Computed values

* amorphous InGaZnO4 of low density (5.53 g/cm³), O atom (bonded to 1 In and 2 Ga; 2.90 Å from the defect) at an O vacancy holding one H (charge -1; as H on metal; the missing O was bonded to 3 In and 1 Ga; nearest metals Ga at 1.9 Å, In at 2.6 Å, In at 2.7 Å, In at 3.1 Å and Ga at 3.2 Å): DFT (r2SCAN) (remark: such values missed their lab check; a learned potential made the glass; metals trap two of the electrons, and in HSE06 such forms are almost never as stable as charge +1; includes a lasting rearrangement of the glass) ¹⁷O quadrupolar coupling constant C_Q 4.09 MHz, asymmetry ηQ of the quadrupole coupling tensor 0.13